DFT results

When an O atom (bonded to 1 In, 2 Ga and 1 Zn at 1.89 to 2.35 Å) in amorphous InGaZnO4 with a low mass density of 5.24 g cm⁻³ (defect-free, quenched sample 5) is calculated with HSE06 on r2SCAN geometries (remark: such values missed their lab check; a learned potential made the glass), the ¹⁷O QCC (C_Q) is -2.78 MHz.

We ran r2SCAN ΔSCF on r2SCAN+rVV10 geometries on an F atom (bonded to Ru of the surface) of adsorbed atomic F on ruthenium (0001) bearing a complete H adlayer in the fcc positions (coverage 0.99 per nm²) (remark: not checked against measurements; at best metastable, as a reacted form is lower) and found that its F 1s binding energy plus the adsorbate-free surface's work function minus the 1s binding energy of F bonded to H in gaseous HF is -7.94 eV, its F 1s initial-state shift vs. H-bound F in HF(g), adsorbate-free surface work function added is -2.07 eV and its final-state contribution to the F 1s core-level shift relative to F bonded to H in gas-phase HF, with the work function of the adsorbate-free surface added is -5.87 eV.

We ran transition-state theory on rev-vdW-DF2//r2SCAN+rVV10 on the reaction O-H* + EtI → O-C2H5* + HI (EtI = iodoethane) on OH-terminated amorphous HfO2 (6.7 OH nm⁻²) (1.19 nm² cell, gas at 10 Pa) (remark: not checked against measurements; one patch of a glass that a learned potential made) and found that its EA (Arrhenius) for volatile product desorption at 250 °C is 0.33 eV and its log10[k_des(product) (s⁻¹)] at 250 °C is 11.9.

When wurtzite ZnO with 4.17% Na and 4.17% Sc on the cation sublattice (stress-free, one quasi-random Zn44Na2Sc2O48 cell, uniform polarization reversal through the layered hexagonal structure) is calculated with HSE06 on r2SCAN+rVV10 geometries, the theoretical band gap (at the transition state) is 2.72 eV.